We ran rev-vdW-DF2 on the reaction TiCpNCl2* → TiCpCl2* + N* on N/Ti-terminated TiN(100) (remark: DFT didn't follow the whole path) and found that its breaking Ti-N bond distance at the TS is 2.08 Å, its imaginary frequency of the transition state (magnitude, rigid slab) is 33 cm⁻¹, its net Bader charge on the adsorbate in the activated complex is -1.00 e and its zero-point vibrational energy correction to the forward reaction barrier is 0.00 eV.